DFT-r2SCAN run on Ba5Sr2O5(O2)2 (P-1, no. 2) finished: formation energy from the elements = -2.5 eV per atom
r²SCAN+rVV10 run on K3InSb2 (P21/c, no. 14) finished: formation energy from the elements = -0.6 eV per atom